crystal	system	method	remark	result
Si2H6(ads) → 2 SiH3(ads) on Ru(0001) with 11.8 preadsorbed Si atoms per nm²	supercell area of 1.02 nm²	harmonic transition-state theory on r2SCAN+rVV10//rev-vdW-DF2	the same calculation in rev-vdW-DF2 missed its lab check on clean surfaces' barriers; the layer has a lower arrangement that the search missed; a lower path, on which other bonds change too, may exist	log₁₀ of the forward rate constant k_f (s⁻¹) at 200 °C 5.0; log₁₀ of the forward rate constant k_f (s⁻¹) at 300 °C 6.1; log₁₀ of the forward rate constant k_f (s⁻¹) at 400 °C 6.9; log10 of the reaction probability per incident gas molecule at 300 °C -5.9
β-trisilicon tetranitride	Y incorporated on the Si sublattice, charge -2, spin 1/2, about Cs symmetry, nucleus: Si with 4 N at 1.62 to 1.76 Å, 3.07 Å from the atom with the most spin, mean of 2 alike	PBEsol on HSE06 geometries	this charge is never the stable one	spin density integrated over the atom's Voronoi cell 0.013 electrons
amorphous Ga-Zn oxide (Ga:Zn = 1:2)	O atom (bonded to 1 Ga and 2 Zn at 1.84 to 1.97 Å), defect-free, quenched sample 1	HSE06 on r2SCAN geometries	such values missed their lab check; a learned potential made the glass	¹⁷O quadrupole coupling constant (C_Q) 4.22 MHz
clean Si(001)-2x1, one Ga in the nearest non-bonded like site of the top layer	reaction SiH3CH3(g) → SiH2CH3* + H* (dissociative adsorption) at the two atoms of one dimer (bare Si and bare Si), 2.36 nm² supercell	transition-state theory on RPBE//r2SCAN+rVV10	r2SCAN+rVV10 missed its lab check on barriers	log10 of the number of barrier crossings per second per free site from the gas at 1 Torr, 400 °C -1.2; log10 of the number of barrier crossings per second per free site from the gas at 1 Torr, 600 °C -0.5; log10 of the number of barrier crossings per second per free site from the gas at 1 Torr, 800 °C 0.0; log10 of the number of barrier crossings per second per free site from the gas at 1 Torr, 1000 °C 0.4
perovskite SrTiO3 with 2 substitutional In_Ti and 1 V_O in 8 formula units	lowest-energy config. found, stress σ = 0, s.g. P1	r2SCAN+rVV10	not checked against measurements	mean distance between strontium and its coordinating neighbours 2.719 Å; minimum bond length around Sr 2.493 Å; Sr-site ECoN 10.0; maximum displacement of strontium atoms from their ideal sites 0.20 Å; mean distance between indium and its coordinating neighbours 2.104 Å; minimum bond length around In 2.056 Å
gaseous YCp	name: (cyclopentadienyl)yttrium	binary-encounter-Bethe (BEB) theory on Hartree-Fock orbitals with an ωB97M-V threshold	not checked against measurements; Hartree-Fock's electronic state may differ from DFT's; a ground state's spin is unsure	electron-impact ionization rate constant (Maxwellian EEDF, T_e = 2 eV) 5.4e-15 m³/s; electron-impact ionization rate constant (Maxwellian EEDF, T_e = 3 eV) 1.9e-14 m³/s; electron-impact ionization rate constant (Maxwellian EEDF, T_e = 5 eV) 6e-14 m³/s; electron-impact ionization rate constant (Maxwellian EEDF, T_e = 10 eV) 1.8e-13 m³/s
initially bare m-HfO2(-111) at an oxygen replacement density of 1.5 nm⁻², with 2 Br taking the place of each O	1.31 nm² supercell	RPBE//r2SCAN+rVV10	-	vacuum level shift relative to the unmodified surface, referenced to the electrostatic potential deep in the slab 0.70 eV
p(2×2)-reconstructed clean Si(100) with buckled dimers	one impact of a neutral 50 eV Ar atom, incident along the normal, on a line that passes 1.79 Å from Si at the top and 0.84 Å from Si 1.4 Å below the top, slab at 0 K	r2SCAN molecular dynamics	not checked against measurements; one trajectory, not a mean	number of the slab's bonds left broken (between the atoms that remain, after relaxing) 11; number of new bonds in the slab (between the atoms that remain, after relaxing) 22